Simulation summary

crystal; space group; theory; formation enthalpy [eV per atom]; expt.
Sr2Cu2ThSe5; C2/m; r2SCAN+rVV10; -1.6; -
Li2ZrWO6; R3; r2SCAN; -2.8; -
ScZr7; P-6m2; r2SCAN; 0.0; -
HfW2O8; P-3m1; HSE06; -2.5; -
RhPSe; P213; r2SCAN+rVV10; -0.8; -
BaGa12O19; P63mc; r2SCAN; -2.2; -
α-PbO2-type GeO2; -; r2SCANh; -1.8; GeO2 (quartz type, P3121): formation enthalpy = -131.7 kcal/mol, or -1.904 eV/atom
Sb4Te3; R-3m; optB86b-vdW; -0.1; -
B2 LuZn; Pm-3m; r2SCAN; -0.4; -
MnAlSi; I4mm; r2SCAN; -0.3; -
Na4NiO4; P-1; r2SCAN+U; -1.3; -
FeB2O4; P-1; r2SCAN+U; -2.3; -
ErCu3S3; R-3; r2SCAN; -1.0; -
MgV4O10; P-1; r2SCAN+U; -2.5; -
SrGeTeO6; P312; r2SCAN; -2.0; -
K4BeAs2; R-3m; r2SCAN+rVV10; -0.6; -
In4As3S; I-42m; r2SCAN+rVV10; -0.3; -
Cs6SiS4; P63mc; PBEsol; -0.9; -
Hf2Pd2In; P4/mbm; r2SCAN; -0.7; -
YNi2Ge3; I4/mmm; r2SCAN; -0.6; -
Hf2Se3; Cc; r2SCAN+rVV10; -1.5; -
alpha-ZnP2O6; C2/c; r2SCANh; -2.3; ZnP2O6 (phase not stated): formation enthalpy = -497.9 kcal/mol (single crystal, 298.15 K)
La7Pt3; P63mc; r2SCAN; -0.8; -
Hf2AsTe2; R-3m; r2SCAN; -1.1; -
CaLaGe3; Cmcm; r2SCAN; -0.7; -
ZnHPO4·H2O; P1; r2SCAN+rVV10; -1.7; -
Ni2TiO4; Fd-3m; r2SCAN+U; -2.1; -
Rb2Nb3Cl9; C2/m; r2SCAN+rVV10; -1.8; -
Ba3ZnIn; Pmc21; r2SCAN; -0.3; -
GdSF; P4/nmm; r2SCAN; -3.3; -
scheelite-type CaSeO4; -; HSE06+D3; -1.8; CaSeO4 (phase not stated): formation enthalpy = -265.25 kcal/mol (298 K)
SrCa3Si4; Pmm2; r2SCAN; -0.6; -